## (101) CsMn2P2 surface (I4/mmm), 7.4 Å film
MACE-MPA-0 (machine-learned potential) results
surface formation energy: 0.81 J/m²

## (010) Al3AsSb2 surface (Imm2), 19.1 Å film
rSCAN results
remark: doubtful: it includes the strain energy of another functional's geometry
surface formation energy: 0.64 J/m²

## (100) TiIrO4 surface (Cmmm), 9.6 Å film
PBEsol results
surface formation energy: 1.53 J/m²

## (110) B3 magnesium telluride surface, 9.2 Å film
PBEsol+SOC results
remark: doubtful: it includes the strain energy of another functional's geometry
surface formation energy: 0.35 J/m²